Ti-substituted Hf0.5Zr0.5O2 with the tetragonal P42/nmc structure and an Ti cation fraction of 6.25%, in-plane lattice fixed to the polar phase's (111) plane at -3% biaxial strain, most stable orientation of this phase, one Hf15Zr15Ti2O64 special quasirandom structure by LDA (remark: the same calculation in r2SCAN+rVV10 missed its lab check; the tetragonal cell is distorted, and is tetragonal only on average) => energy above the polar Pca2_1 film -32.8 meV per formula unit
antipolar orthorhombic ZrO2 (space group Pbca) in which aluminum and scandium substitute for 6.25% and 6.25% of the cations, respectively, and 3.12% of the oxygen sites are left empty to compensate, 0 GPa, Zr28Al2Sc2O62 quasirandom supercell, single configuration by HSE06 on r2SCAN+rVV10 geometries (remark: not checked against measurements) => computed band gap Eg (counting any defect levels) 5.21 eV